Simulation summary

When a Zn atom (bonded to 4 O; 3.43 Å from the defect) at interstitial H (charge +1; as a hydroxyl; nearest metals Ga at 2.5 Å, Ga at 2.6 Å, In at 2.6 Å, Ga at 2.9 Å and Zn at 3.1 Å) in InGaZnO4 (amorphous) is calculated with HSE06 on r2SCAN geometries (remark: such values missed their lab check; a learned potential made the glass), the electric quadrupole interaction constant C_Q(⁶⁷Zn) is 21.1 MHz.